Task: estimate the HSE06+D3 result for C3H7PO2 (P-1).
Answer: distance from H to its farthest first-shell neighbor 1.410 Å

Task: estimate the r²SCAN+D3(BJ) result for triclinic C4H5N3O2 (P1) (at a pressure of 4 GPa).
Answer: distance from H to its farthest first-shell neighbor 1.085 Å and volumetric change -14.70 %

Task: estimate the r²SCAN+D3(BJ) result for C8H6I4 (P-1) (at 4.5 GPa).
Answer: distance from H to its farthest first-shell neighbor 1.083 Å and volumetric change -18.51 %

Q: What does HSE06+D3 give for triclinic C30H12O4 (P-1) (at a pressure of 8 GPa)?
A: The distance from H to its farthest first-shell neighbor is 1.079 Å and the volumetric change is -21.93 %.